Q: What does r2SCAN+rVV10 give for diffusion of the Al vacancy along the coincidence interface of NiAl(110) with two sheets of graphene (9:20 interface supercell, layers twisted by 30°, graphene lattice strained 0.8% and -1.2%) (remark: the same calculation in r2SCAN missed its lab check; an idealized interface)?
A: The migration energy along [001] is 1.56 eV, the migration energy along [1-10] is 1.79 eV, the lowest-direction migration energy relative to bulk is -0.51 eV and the migration barrier in the easiest direction minus the bulk's, plus the segregation energy is -0.37 eV.

Task: estimate the PBEsol (partly with r2SCAN force constants) + T-matrix and Boltzmann transport result for the point defect C(O) in monoclinic hafnium dioxide (space group P2_1/c, No. 14) (three-coordinate oxygen site, charge state -2, defect density 1 × 10^20 cm^-3, without electron-phonon scattering, unit cell with a < b < c) (remark: the same calculation in r2SCAN missed its lab check on dopants that give free carriers; the defect's scattering is probably a little low; the host's anharmonic force constants fit less well than usual).
Answer: κL along a at room temperature 10.8 W m⁻¹ K⁻¹, b-axis lattice thermal conductivity κ_lat at room temperature 12.5 W m⁻¹ K⁻¹ and lattice contribution to the thermal conductivity normal to both the a and b axes at room temperature 9.36 W m⁻¹ K⁻¹

Q: What does PBEsol give for La-substituted m-phase Hf0.5Zr0.5O2 (P21/c) with a La cation fraction of 6.25% and a compensating O-vacancy fraction of 1.56% (εxx = εyy = +2% referred to the polar phase's (001) plane, this phase's own lowest-energy orientation, one SQS realization, Hf15Zr15La2O63) (remark: not checked against measurements)?
A: The mean static k value at fixed strain is 20.4, the εzz(0) at fixed strain, z along the film normal, long and twofold axes perpendicular to z is 23.4, the mean optical dielectric constant is 5.08, the ε_min^S (static, smallest principal value) is 17.3, the intermediate principal value of the clamped static dielectric tensor is 20.4 and the maximum principal value of the clamped static dielectric tensor (constant strain) is 23.4.

Q: What does LAK on r2SCAN geometries give for an In atom (neighbours O at 2.07, 2.10, 2.11 and 2.33 Å; nearest metal In at 3.09 Å; 2.16 Å from the defect) at an O vacancy holding one H (charge 0; as H on metal; the missing O was bonded to 4 In; nearest metals In at 2.0 Å, In at 2.2 Å, In at 2.2 Å, In at 2.7 Å and Zn at 3.6 Å) in amorphous In-Zn oxide (In:Zn = 2:1) (remark: not checked against measurements; a learned potential made the glass; it may ionize in a larger cell; the isotropic part lacks core polarization; this form is never the stable one in HSE06)?
A: The isotropic hyperfine constant A_iso of ¹¹⁵In is 1196 MHz, the principal ¹¹⁵In hyperfine coupling constant of least magnitude is 1149 MHz, the ¹¹⁵In A-tensor principal value (middle by absolute value) is 1152 MHz and the ¹¹⁵In hyperfine coupling tensor principal component (largest in magnitude) is 1287 MHz.

Task: estimate the harmonic transition-state theory on RPBE//rev-vdW-DF2 result for decomposition of adsorbed CHNH to adsorbed CH and adsorbed NH on the Pt(111) surface.
Answer: 200 °C forward rate constant, log10(k/s⁻¹) -7.2, 300 °C forward rate constant, log10(k/s⁻¹) -3.7, 400 °C forward rate constant, log10(k/s⁻¹) -1.3 and common logarithm of the rate constant of the back reaction in s⁻¹ per site, at 300 °C and unit coverages -5.1

Q: What does LC-ωPBE-D3(BJ)/SMD//B3LYP-D4 give for the aqueous cleavage of the Si-N bond of SiH-NH at a corner of the cage Si4(NH)6, whose other corners bear H (a cluster model of silicon nitride) by HF with H3O⁺ (3 further explicit waters, etchant at 1 mol/L, its parts already together, associative path) (remark: this method missed its lab check; in ωB97M-V/SMD it lies below a neighboring minimum, so is no barrier from that side)?
A: The ΔG_TS1 vs. isolated reactants (Si–F bond making plus 3 H transfers, T = 25 °C) is -30.0 kJ mol⁻¹ and the ΔG of TS2 vs. separated reactants (Si–N cleavage, 25 °C) is -92.3 kJ mol⁻¹.

Task: estimate the LAK on r2SCAN geometries result for an In atom (bonded to 6 O; 3.83 Å from the defect) at an O vacancy (charge +2; the missing O was bonded to 3 In and 1 Zn; nearest metals In at 2.1 Å, In at 2.2 Å, Zn at 2.4 Å, In at 2.8 Å and Zn at 3.5 Å) in amorphous In-Ga-Zn oxide (In:Ga:Zn = 1:1:2) (remark: such values missed their lab check, which had only other elements; a learned potential made the glass; includes a lasting rearrangement of the glass).
Answer: C_Q(¹¹⁵In) 169 MHz

Q: What does transition-state theory on rev-vdW-DF2//r2SCAN+rVV10 (no better than guessing on published processes) give for the initial uptake of bis(ethylcyclopentadienyl)ruthenium after the inhibitor acetylacetone (enol) (100 Pa; a full layer wherever it stays) on pristine Ru(0001) compared to β-Si3N4(0001) bearing OH (6.0 nm⁻²) and NH (6.0 nm⁻²) (precursor pressure at the surface 10 Pa) (remark: this method missed its lab check on sticking probabilities; first steps on ideal surfaces, not a film's selectivity; the slab has a lower form; this approach missed its lab check on selectivity; uptake on Ru(0001) is rough)?
A: The log₁₀ of the uptake-rate ratio of Ru(0001) to hydroxylated Si3N4 at 150 °C is 16.7, the log₁₀ of the uptake-rate ratio of Ru(0001) to hydroxylated Si3N4 at 250 °C is 12.2 and the log₁₀ of the uptake-rate ratio of Ru(0001) to hydroxylated Si3N4 at 350 °C is 9.2.

Q: What does ωB97M(2)//PBE0-D3(BJ) give for the gas-phase reaction Li(OiPr) → Li(OH) + propene (remark: not checked against measurements)?
A: The ΔH(298 K) of reaction is 64.5 kJ mol⁻¹.

Q: What does harmonic transition-state theory on optB88-vdW//rev-vdW-DF2 give for cleavage of hydrogen from surface-bound SiH2OCH(CH3)2, with SiHOCH(CH3)2 and H both staying adsorbed, on C54-TiSi2(111) terminated by silicon (remark: the same calculation in rev-vdW-DF2 missed its lab check on barriers)?
A: The 200 °C forward rate constant, log10(k/s⁻¹) is 8.3, the 300 °C forward rate constant, log10(k/s⁻¹) is 9.1, the 400 °C forward rate constant, log10(k/s⁻¹) is 9.7 and the common logarithm of the rate constant of the back reaction in s⁻¹ per site, at 300 °C and unit coverages is 8.5.

Task: estimate the LC-ωPBE-D3(BJ)/SMD//B3LYP-D4 result for the aqueous cleavage of the Ti-N bond of Ti(NH2)3-NHTi(NH2)3 (a cluster model of a nitrogen-rich nitride of Ti) by HCl (3 further explicit waters, etchant at 1 mol/L, its parts already together, direct path with no adduct) (remark: this method missed its lab check; the metal has fewer neighbors than in many solids, so may react far more easily than its film; the metal may hold too few waters; ωB97M-V's barriers on metals are below measured ones; forms with a further bridge, which can be much lower, were left out).
Answer: maximum Gibbs energy rise from the reactants or any minimum to a later transition state at 25 °C 56.2 kJ mol⁻¹ and log10 of the pseudo-first-order Eyring rate constant per bond in s⁻¹ at 25 °C and 1 mol/L preassociated etchant 3.0

Task: estimate the ωB97M-V//ωB97X-D3(BJ) result for gaseous SiH2I2 (name: diiodosilane).
Answer: weight of I-centered 5p orbitals in the relaxed anion's excess-electron orbital 42 %, weight of Si-centered 3p orbitals in the relaxed anion's excess-electron orbital 35 %, weight of Si-centered 3s orbitals in the relaxed anion's excess-electron orbital 18 % and RMS radius of the excess-electron orbital in the relaxed anion 2.5 angstrom

Q: What does ωB97M-V//ωB97X-D3(BJ) give for the gas-phase reaction Ru(C2H5)Cp(CO) + Si(OH)2(OSiH3)2 → RuH(OSi(OH)(OSiH3)2)(C2H5)Cp(CO) (second reactant: a molecular model of a geminal silanol; surface modeled: silica) (remark: not checked against measurements; a species has a lower, rearranged form)?
A: The molar reaction enthalpy ΔrH at T = 298 K is 20.0 kJ mol⁻¹, the reaction Gibbs energy ΔrG at 100 °C and 1 bar is 98.9 kJ mol⁻¹, the reaction Gibbs energy ΔrG at 200 °C and 1 bar is 120.9 kJ mol⁻¹, the reaction Gibbs energy ΔrG at 300 °C and 1 bar is 142.8 kJ mol⁻¹ and the reaction Gibbs energy ΔrG at 400 °C and 1 bar is 164.8 kJ mol⁻¹.

Task: estimate the rev-vdW-DF2//PBE0-D3(BJ) result for the gas-phase reaction SiI3OCH(CH2N(CH3)2)(CH3) → SiI3OCH(CH2NCH3)(CH3) + CH3 (remark: not checked against measurements; a species has a lower, rearranged form).
Answer: enthalpy change for the reaction at 298 K 278.7 kJ mol⁻¹

Q: What does r2SCAN+rVV10 give for the reaction MoCl5 → MoCl4* + Cl* at a full inhibitor layer of acetic acid (bound by AcOH → C2H3O2* + ½ H2; 5.6 per nm²) on clean TiN (100) facet (simulation cell cross-section 1.78 nm²) (remark: not checked against measurements; a product has no bond to the surface, and might desorb; its electronic state is in doubt)?
A: The ΔEr for forming the adsorbed products from the non-interacting reactants is -0.07 eV.

Task: estimate the r2SCAN+rVV10 result for InMe2Cl adsorbed on bare Cu(111) (coverage 1.14 per nm², reacted: split into InCH3 (on Cu), CH3 (on Cu) and Cl (on Cu), 1 In-C and 1 In-Cl bonds opened) (remark: this method missed its lab check; counts from the monomer, though the vapour can be largely dimers).
Answer: E_ads for reactive adsorption from the gas phase (negative if exothermic) -2.23 eV

Task: estimate the RPBE//rev-vdW-DF2 result for SiClI on Si-terminated hexagonal MoSi2(10-11) (remark: the same calculation in rev-vdW-DF2 missed its lab check; the surface itself rearranges).
Answer: ΔE_form (ref. HCl(g), SiH4(g), HI(g), H2(g)) -1.67 eV

Task: estimate the r2SCAN+rVV10 result for polar orthorhombic (Pca21) ZrO2 with Ba on 3.12% of the cation sites and compensating vacancies on 1.56% of the O sites ((001) film at +2% biaxial strain, one quasi-random Zr31BaO63 cell) (remark: not checked against measurements).
Answer: a-axis lattice constant 5.397 angstrom, cell parameter b 5.164 angstrom and unit-cell dimension along the c axis 5.052 angstrom

Task: estimate the ωB97M-V//ωB97X-D3(BJ) result for the gas-phase dissociation W(O)Me2⁺ → WMe2 + O⁺ (remark: not checked against measurements).
Answer: fragmentation energy at 0 K 14.00 eV

Task: estimate the B3LYP-D4/C-PCM with no outer waters result for C3H8NO2S⁺ in aqueous solution (singlet, protonated at amine N, carboxyl O and thiol S; ligand, in any protonation state: L-cysteinate).
Answer: O–H bond length for the most positively charged H 0.978 angstrom and zero-point energy (ZPE) 319.2 kJ mol⁻¹

Q: What does PBE0-D3(BJ)//ωB97X-D3(BJ) give for the gas-phase EI fragmentation pathway CF3OCH3 + e⁻ → [CF3]⁺ + OCH3 + 2e⁻ (parent molecule: methyl trifluoromethyl ether)?
A: The thermochemical threshold at 0 K is 13.29 eV.

Task: estimate the PBEsol + Boltzmann transport with electron-phonon scattering result for cubic InRhLi2 (space group F-43m, No. 216) (remark: the same calculation in r2SCAN missed its lab check on Hall coefficients for a constant mean free path).
Answer: ordinary RH at 295 K (low-field limit, negative if electron-like) 0.707 ×10⁻¹⁰ m³/C and phonon-limited Hall mobility μH at 295 K 9.1 cm² V⁻¹ s⁻¹

Task: estimate the transition-state theory on HSE06-D3(BJ)//r2SCAN+rVV10 result for the etch step (*O)2(*S)SiF + CH3F(g) → (*O)2SiF2 + *S(CH3) (CH3F breaking the Si-S back bond; S in place of one of the site's O neighbours) on α-cristobalite SiO2 cut along the (101) plane and hydroxylated to 4.9 Q³ Si–OH groups per nm² (supercell cross-section 1.63 nm²) (remark: r2SCAN+rVV10 missed its lab check on barriers).
Answer: log base 10 of the number of barrier crossings per second per open site from the gas at 25 °C and 1 Torr -26.2, log base 10 of the number of barrier crossings per second per open site from the gas at 250 °C and 1 Torr -14.3, log base 10 of the number of barrier crossings per second per open site from the gas at 600 °C and 1 Torr -7.7, common logarithm of the rate coefficient in s⁻¹ for crossing the barrier from the adsorbed state at 25 °C -22.2, common logarithm of the rate coefficient in s⁻¹ for crossing the barrier from the adsorbed state at 250 °C -8.0 and common logarithm of the rate coefficient in s⁻¹ for crossing the barrier from the adsorbed state at 600 °C -0.5

Q: What does transition-state theory on r2SCAN+rVV10 give for tricarbonyl(trimethylenemethane)ruthenium adsorbed on a full inhibitor layer of (dimethylamino)trimethylsilane (bound by SiMe3(NMe2) + H* → SiC3H9* + C2H7N; 2.7 per nm²) on amorphous MoO3 with 4.1 OH per nm² (a model of molybdenum's native oxide) (1.46 nm² cell) (remark: not checked against measurements; one patch of a glass that a learned potential made; with estimated vibrations)?
A: The decadic logarithm of the molecular desorption rate constant in s⁻¹ at 150 °C is 12.8.

Q: What does PBE0-D3(BJ)//ωB97X-D3(BJ) give for the gas-phase dissociative electron attachment e⁻ + Hf(NH2)(NMe2)2 → Hf(NMe2)2⁻ + NH2 (remark: not checked against measurements)?
A: The thermochemical threshold at 0 K is 4.24 eV.

Q: What does r2SCAN+rVV10 give for C2H6 on the 0.5 ML threefold-O (2×1) precovered Mo(110) surface (molecular adsorption, coverage 0.89 nm⁻²)?
A: The deformation energy of the surface is 0.00 eV, the adsorbate distortion energy is 0.01 eV, the adsorbate-surface interaction energy E_int at the adsorbed geometry is -0.35 eV and the ΔEc,nl on adsorption (nonlocal dispersion term) is -0.23 eV.

Task: estimate the LAK on r2SCAN geometries result for an O atom (bonded to 1 In and 2 Ga; 3.86 Å from the defect) at an O vacancy (charge +2; the missing O was bonded to 1 In, 1 Ga and 1 Zn; nearest metals Zn at 2.3 Å, Zn at 2.8 Å, Ga at 3.0 Å, Ga at 3.0 Å and In at 3.2 Å) in a-InGaZnO4 (cooling rate 3 K/ps) (remark: such values missed their lab check; a learned potential made the glass).
Answer: C_Q(¹⁷O) 3.77 MHz

Task: estimate the ωB97M-V/SMD//B3LYP-D4 result for the aqueous cleavage of the Ge-Ge bond of GeH2F-GeH3 (a cluster model of germanium) by HF (3 further explicit waters, etchant at 1 mol/L, associative path) (remark: this method missed its lab check).
Answer: relative Gibbs energy of the pre-reactive complex (25 °C, separated reactants as zero) 26.3 kJ mol⁻¹, Gibbs free energy change for forming the intermediate adduct from the separated reactants at 25 °C 46.3 kJ mol⁻¹, free energy of the second transition state (Ge–Ge bond breaking with hydrogen transfer) with respect to the isolated reactants at 25 °C 138.1 kJ mol⁻¹ and Gibbs free energy change from the separated reactants to the product complex at 25 °C 10.3 kJ mol⁻¹

Task: estimate the r²SCAN result for one Cl atom captured by the Ru monovacancy in cubic RuSi (ruthenium monosilicide) (space group Pm-3m, No. 221) (Cl coordinated by 6 Si and 2 Ru) (remark: rough, from a coarse k-mesh).
Answer: defect relaxation volume 9.7 Å³

Q: What does r²SCAN give for the tetragonal (P42/nmc) phase of ZrO2 doped with Gd on 6.25% of cation sites, with 1.56% of the O sites vacant for charge compensation (εxx = εyy = +3% referred to the polar phase's (111) plane, this phase's own lowest-energy orientation, one SQS realization, Zr30Gd2O63) (remark: not checked against measurements; the tetragonal cell is distorted, and is tetragonal only on average)?
A: The min(apc, bpc, cpc) is 5.171 angstrom, the pseudocubic lattice parameter bpc, with apc ≤ bpc ≤ cpc is 5.173 angstrom and the longest edge of the pseudocubic cell is 5.294 angstrom.

Task: estimate the LC-ωPBE-D3(BJ)/SMD//B3LYP-D4 result for HF-induced rupture of the Si–Si bond in the model silicon cluster Si(SiH3)F2-SiH3 in water with HCl present (explicit solvation by 3 extra waters, 1 molar etchant in preassociated form, associative channel) (remark: this method missed its lab check).
Answer: maximum Gibbs energy rise from the reactants or any minimum to a later transition state at 25 °C 123.1 kJ mol⁻¹ and log10 of the pseudo-first-order Eyring rate constant per bond in s⁻¹ at 25 °C and 1 mol/L preassociated etchant -8.8

Task: estimate the optB88-vdW//rev-vdW-DF2 result for the reaction WOF* → WO* + F* on Si-terminated tetragonal WSi2(112) (remark: the same calculation in rev-vdW-DF2 missed its lab check).
Answer: Ea from the adsorbed reactant 0.90 eV